Simulation summary

With r2SCAN, we obtain for a pair of substitutional molybdenum (replacing copper) and interstitial nitrogen atoms in Cu (Fm-3m, no. 225) (cell with 108 lattice sites, defect–defect distance 4.10 Å, 1 bridging host atom, N 6-fold coordinated to Cu) (remark: not checked against measurements) a pair binding energy (positive when binding is favorable) of 0.052 eV.